DFT results

We ran r2SCAN+rVV10 on the band of the O-H stretch of hydrogen-bonded OH bonded to Hf and Si (one mode per cell) at the reacting site before the step O-H* + O-HfCl3* → (O)2HfCl2* + HCl (earlier: HfCl4 binds at O-H and loses Cl as HCl) on amorphous SiO2 with 4.1 OH/nm² (A_cell = 1.5 nm²) (remark: such values missed their lab check in r2SCAN+rVV10; one small patch, and a learned potential made the glass) and found that its harmonic wavenumber is 3461 cm-1 and its harmonic wavenumber with D in place of H is 2520 cm-1.
We ran r2SCAN on a defect pair of a C interstitial and a substitutional Al atom (C_i–Al_Si) in c-Si (charge -1, Cs symmetry, local vibrational mode: the highest of 3) and found that its harmonic wavenumber is 1097 cm-1, its harmonic wavenumber (64-site cell, one k-point) is 1104 cm-1 and its harmonic wavenumber (¹³C in place of ¹²C at the defect's C) is 1061 cm-1.